DFT results

Crystal & System & Theory & Remark & Result \\
\hline
β-Si3N4(0001) with 6.0 F and 6.0 NH per nm² & surface Si atom (bonded to 3 N, and to C of the adsorbate; 1.2 Å below the adsorbate-free surface's top heavy atom) beside reacted AlMe3 (split into C2H6AlF (with F from the slab, with no bond to the surface) and CH3 (on Si)), coverage 0.67 per nm² & r2SCAN ΔSCF on r2SCAN+rVV10 geometries & its lab check passed, but had no case like this; other products may be lower & Si 2p3/2 XPS binding energy referred to the vacuum level of the surface before adsorption and calibrated to a single measured peak 106.63 eV; Si 2p3/2 binding energy shift relative to the substrate peak -0.16 eV; initial-state term of ΔE_B(Si 2p3/2) relative to the substrate line -0.28 eV; relaxation contribution to the Si 2p3/2 chemical shift with respect to the substrate peak 0.12 eV \\
bare Pnma-NiSi(010) (shortest cell edge along b) & surface Si atom (bonded to 4 Ni and Si, and to Si of the adsorbate; 0.2 Å above the adsorbate-free surface's top heavy atom; one of 2 alike) beside reacted SiCl2 (split into ClSi (on Ni and Si) and Cl (on Si)), adsorbate coverage of 0.89 per nm² & PBEsol ΔSCF on r2SCAN+rVV10 geometries & its lab check passed, but had no case like this; the thin slab distorts; the surface is metastable, as it has a lower form; other products may be lower & silicon 2p3/2 electron binding energy below the Fermi level after calibration against a single experimental peak 99.22 eV; Si 2p3/2 binding energy shift relative to the substrate peak -0.54 eV \\
α-cristobalite-type SiO2(101) with a surface OCH3 concentration of 4.9 × 10¹⁸ m⁻² & surface Si atom (bonded to 4 O; 3.3 Å below the surface's top heavy atom; one of 4 alike) & PBEsol ΔSCF on r2SCAN+rVV10 geometries & its lab check passed, but had no case like this & Si 2p3/2 CEBE (vs. vacuum, calibrated to one measured line) 107.40 eV \\
half-monolayer (2×1) phase of O in triply coordinated sites on Mo(110) & Si atom (in C6H16NSi; bonded to 2 H and N, and to O of the surface) of reacted SiH3(NiPr2) (split into C6H16NSi (on O) and H (on Mo)), adsorbate coverage of 0.89 per nm² & r2SCAN ΔSCF on r2SCAN+rVV10 geometries & its lab check passed, but had no case like this; other products may be lower & silicon 2p3/2 electron binding energy below the Fermi level after calibration against a single experimental peak 101.28 eV \\
uncovered (111) face of CoSi2 with a terminal silicon–cobalt–silicon trilayer & surface Si atom (bonded to 3 Co and 3 Si, and to O of the adsorbate; 0.1 Å below the adsorbate-free surface's top heavy atom) beside intact adsorbed HCOOH, adsorbate coverage of 0.91 per nm² & r2SCAN ΔSCF on r2SCAN+rVV10 geometries & its lab check passed, but had no case like this; at best metastable, as a reacted form is lower & silicon 2p3/2 electron binding energy below the Fermi level after calibration against a single experimental peak 99.71 eV; Si 2p3/2 binding energy shift relative to the substrate peak 0.33 eV; initial-state term of ΔE_B(Si 2p3/2) relative to the substrate line 0.33 eV; relaxation contribution to the Si 2p3/2 chemical shift with respect to the substrate peak 0.00 eV \\
clean (-111) face of HfO2 in the monoclinic phase & Si atom (in Cl3Si; bonded to 3 Cl, and to O of the surface) of reacted SiCl4 (split into Cl3Si (on Hf and O) and Cl (on Hf)), adsorbate coverage of 0.76 per nm² & HSE06 ΔSCF on r2SCAN+rVV10 geometries & its lab check passed, but had no case like this; other products may be lower & Si 2p3/2 XPS binding energy referred to the vacuum level of the surface before adsorption and calibrated to a single measured peak 109.13 eV \\
pristine C54 TiSi2(001) & Si atom (in Cl2Si2; bonded to Cl and Si, and to 2 Si and 2 Ti of the surface; one of 2 alike) of reacted Si2Cl6 (split into Cl2Si2 (on Si and Ti), 3 × Cl (on Ti) and Cl (on Si and Ti)), adsorbate coverage of 0.64 per nm² & PBEsol ΔSCF on r2SCAN+rVV10 geometries & its lab check passed, but had no case like this; the thin slab distorts; the surface is metastable, as it has a lower form; other products may be lower & silicon 2p3/2 electron binding energy below the Fermi level after calibration against a single experimental peak 99.92 eV; Si 2p3/2 binding energy shift relative to the substrate peak 0.76 eV \\
Si(100)-(2×1) with the dangling bond of every dimer atom saturated by one H & surface Si atom (bonded to 3 Si, and to N of the adsorbate; level with the adsorbate-free surface's top heavy atom) beside the adsorbed product of the step Si-H* + Hf(NEtMe)4 → Si-NEtMe* + HfH(NEtMe)3, adsorbate coverage of 0.85 per nm² & HSE06 ΔSCF on r2SCAN+rVV10 geometries & the product may have lower forms & Si 2p3/2 XPS binding energy referred to the vacuum level of the surface before adsorption and calibrated to a single measured peak 104.44 eV; Si 2p3/2 binding energy shift relative to the substrate peak 0.53 eV \\
NH2/NH3-terminated AlN(0001) (3:1, one adsorbate on each top Al atom) & Si atom (in Cl3Si; bonded to 3 Cl, and to N of the surface) of reacted SiCl4 (split into Cl3H2NSi (with NH2 from the slab, with no bond to the surface) and Cl (on Al)), adsorbate coverage of 1.00 per nm² & r2SCAN ΔSCF on r2SCAN+rVV10 geometries & its lab check passed, but had no case like this; the slab has an unscreened polarization field; the slab's own field lowers the top's lines by roughly 0.55 eV against the substrate's; other products may be lower & Si 2p3/2 XPS binding energy referred to the vacuum level of the surface before adsorption and calibrated to a single measured peak 107.68 eV \\
Si0.5Ge0.5(100), with OH on each dimer's Si and H on its Ge, on alternate sides of the row & surface Si atom (bonded to O and 2 Ge, and to O of the adsorbate; 1.2 Å below the adsorbate-free surface's top heavy atom) beside reacted O3 (split into 3 × O (on Si)), coverage 0.82 per nm² & HSE06 ΔSCF on r2SCAN+rVV10 geometries & one random arrangement of the alloy; other products may be lower & Si 2p3/2 XPS binding energy referred to the vacuum level of the surface before adsorption and calibrated to a single measured peak 105.40 eV; Si 2p3/2 binding energy shift relative to the substrate peak 1.66 eV \\
Ru(0001)-(2×2) with 0.25 ML of O in hcp sites & Si atom (bonded to 3 C and Cl) of intact adsorbed SiMe3Cl, adsorbate coverage of 0.99 per nm² & PBEsol ΔSCF on r2SCAN+rVV10 geometries & its lab check passed, but had no case like this; at best metastable, as a reacted form is lower & silicon 2p3/2 electron binding energy below the Fermi level after calibration against a single experimental peak 101.08 eV \\
clean (110) surface of NiAl & Si atom (in C2H6ClSi; bonded to 2 C and Cl, and to Ni of the surface) of reacted SiMe2Cl2 (split into C2H6ClSi (on Al and Ni) and Cl (on Al and Ni)), adsorbate coverage of 1.08 per nm² & PBEsol ΔSCF on r2SCAN+rVV10 geometries & its lab check passed, but had no case like this; other products may be lower & silicon 2p3/2 electron binding energy below the Fermi level after calibration against a single experimental peak 100.35 eV \\
pristine iridium (111) substrate & Si atom (in H3NSi3; bonded to H and N, and to 3 Ir of the surface) of reacted trisilylamine (split into H3NSi3 (on Ir) and 6 × H (on Ir)), adsorbate coverage of 0.98 per nm² & r2SCAN ΔSCF on r2SCAN+rVV10 geometries & its lab check passed, but had no case like this; other products may be lower & silicon 2p3/2 electron binding energy below the Fermi level after calibration against a single experimental peak 100.19 eV \\